First-principles data

triclinic C₃H₃N₇S₃ (space group P-1) | PET-OMat-S+D3(BJ) (machine-learned potential) | volume 13.6 Å^3/atom
monoclinic AlGa₃N₂As₂ (space group Pm), +2% equibiaxial strain in (001) | PET-OMat-S (machine-learned potential) | volume 17.3 Å^3/atom